Calculated properties

According to SCAN, BaPtTe (P63/mmc) (remark: doubtful: it includes the strain energy of another functional's geometry) has an enthalpy of formation of -1.33 eV atom⁻¹.
At the PET-OMAD-S (machine-learned potential) level, AlGeS2 (R-3m) shows an enthalpy of formation of -0.61 eV atom⁻¹.
At the r²SCAN+rVV10 level, RuPdZnGa (F-43m) shows an enthalpy of formation of -0.43 eV atom⁻¹.
According to OFR2, Ru7Ag (P4/mmm, No. 123) has an enthalpy of formation of 0.22 eV atom⁻¹.
At the DFT (r2SCAN) level, HfZr3Ni2Ga6 (R3m) shows an enthalpy of formation of -0.58 eV atom⁻¹.
At the hybrid DFT (HSE06) level, TiSn2O4 (P42/mbc, No. 135) shows an enthalpy of formation of -2.07 eV atom⁻¹.
According to AM05, Li2AgAsS4 (I-42m, No. 121) (remark: doubtful: it includes the strain energy of another functional's geometry) has an enthalpy of formation of -0.52 eV atom⁻¹.
According to PET-MAD-S 1.6 (machine-learned potential), SnGeN2 (I-42d) has an enthalpy of formation of 0.31 eV atom⁻¹.
According to DFT (PBEsol), LuCaSeS (R3m, No. 160) has an enthalpy of formation of -1.96 eV atom⁻¹.
At the DFT (PBEsol) level, CsGeSbI6 (P312, No. 149) shows an enthalpy of formation of -0.80 eV atom⁻¹.
According to DFT (r2SCAN), Y2LuLaO6 (Pm, No. 6) has an enthalpy of formation of -3.76 eV atom⁻¹.
At the DFT (PBEsol) level, Sc4InN5 (Immm) shows an enthalpy of formation of -1.59 eV atom⁻¹.
At the OFR2 level, AlZrSr2O6 (Fm-3m, No. 225) shows an enthalpy of formation of -3.05 eV atom⁻¹.
At the hybrid DFT (HSE06) level, Al3NiTa2 (P63/mmc, No. 194) shows an enthalpy of formation of -0.55 eV atom⁻¹.
According to TPSS, IrAsTe (P213, No. 198) (remark: doubtful: it includes the strain energy of another functional's geometry) has an enthalpy of formation of -0.39 eV atom⁻¹.
At the hybrid DFT (HSE06) level, Cu2PdLa (R3m, No. 160) shows an enthalpy of formation of -0.45 eV atom⁻¹.
According to DFT-LDA, In2AuZr (P4/mmm, No. 123) has an enthalpy of formation of -0.46 eV atom⁻¹.
According to hybrid DFT (HSE06), ZnCdOS (P4/nmm, No. 129) has an enthalpy of formation of -0.85 eV atom⁻¹.
At the BLYP level, ordered Cd0.25Zn0.75O (P-4m2, No. 115) shows an enthalpy of formation of -1.40 eV atom⁻¹.
According to WC, Au3InSb2 (I4/mmm) (remark: doubtful: it includes the strain energy of another functional's geometry) has an enthalpy of formation of -0.08 eV atom⁻¹.
According to rVV10, Zr2TiSe3Te3 (P3m1) has an enthalpy of formation of -1.01 eV atom⁻¹.
According to hybrid DFT (HSE06), KNaMg2Si4O10F2 (C2/m) has an enthalpy of formation of -2.95 eV atom⁻¹.
At the DFT (PBEsol) level, Zn3CuCa2 (R-3m, No. 166) shows an enthalpy of formation of -0.21 eV atom⁻¹.
According to DFT (PBEsol), Al4P2AsSb (I-4) has an enthalpy of formation of -0.40 eV atom⁻¹.